Hf4Cu2Zn5 (P2/m); DFT-r2SCAN; interband part of Im ε(ω) at a photon energy of 3 eV 11; interband part of Im ε(ω) at a photon energy of 5 eV 8.1
tetragonal Ir$_{5}$MnRh$_{2}$ (I4/mmm, No. 139); DFT-r2SCAN; interband part of Im ε(ω) at a photon energy of 0.5 eV 209; interband part of Im ε(ω) at a photon energy of 0.75 eV 134; interband part of Im ε(ω) at a photon energy of 1 eV 83; interband part of Im ε(ω) at a photon energy of 1.25 eV 57; interband part of Im ε(ω) at a photon energy of 1.5 eV 48; interband part of Im ε(ω) at a photon energy of 2 eV 39